Simulation summary

Si, substitutional Be, charge -1, spin 1/2, about C3v symmetry, nucleus: Si with 4 Si at 2.36 to 2.37 Å, 3.93 Å from the atom with the most spin, mean of 3 alike | hybrid DFT (HSE06) (remark: probably depends on the cell's size; the isotropic part lacks core polarization) | principal ²⁹Si hyperfine value (smallest in size): -3.48 MHz | principal ²⁹Si hyperfine value (middle in size): -3.72 MHz | principal ²⁹Si hyperfine value (largest in size): -16.6 MHz